Calculated properties

formula; case; method; number of nitrogen vacancies remaining; number of oxygen vacancies remaining; number of silicon vacancies remaining; total number of atoms left in interstitial, off-lattice or antisite positions; number of replacement atoms (excluding antisites); final displacement of the primary knock-on atom [Å]
Si2N2O; recoiling Si atom, sinoite-type, a > b > c, 3 N + 1 O coordinated site, 200 atoms, T = 0 K, PKA direction [-0.25 0.69 1], 46° off the closest bond, passing 0.5 Å from the O atom 3.3 Å ahead, one run with a 46.9 eV recoil; r²SCAN molecular dynamics; 0.00; 1; 0.00; 1; 0.00; 0.0